| Crystal | Space group | Case | Functional | Result |
|---|---|---|---|---|
| Ni₃Au₄ | I4/mmm | spins ferromagnetic | r2SCAN meta-GGA | magnetic moment 0.18 Bohr magnetons per atom |
| SnSbSe₂ | P2₁/m | -1.5% biaxial strain in the (001) plane, other dimensions held | HSE06 hybrid DFT | theoretical bandgap energy 0.00 eV |